Calculated properties

Calculations on K2NaTaTe4 [I-42m, #121] with r2SCAN+SOC yield a SO split-off energy of 0.44 eV, a valence-band spin splitting of 0.00 meV, a valence-band linear Rashba/Dresselhaus spin-splitting coefficient of 0.10 eV Å, a conduction-electron spin splitting of 0.00 meV and a conduction band spin splitting parameter αc of 0.14 eV Å.
With r2SCAN+SOC, we obtain for francium chloride [Pm-3m, #221] a SO split-off energy of 0.42 eV, a valence-band spin splitting of 0.00 meV, a valence-band linear Rashba/Dresselhaus spin-splitting coefficient of 0.00 eV Å, a conduction-electron spin splitting of 0.00 meV and a conduction band spin splitting parameter αc of 0.00 eV Å.
Calculations on In2AsP [P-4m2, #115] with r2SCAN+SOC yield a SO split-off energy of 0.22 eV, a valence-band spin splitting of 0.00 meV and a conduction-electron spin splitting of 0.00 meV.
With r2SCAN+SOC, we obtain for Zn3Te2Se [Cc, #9] a SO split-off energy of 0.72 eV, a valence-band spin splitting of 0.00 meV, a valence-band linear Rashba/Dresselhaus spin-splitting coefficient of 0.06 eV Å and a conduction-electron spin splitting of 0.00 meV.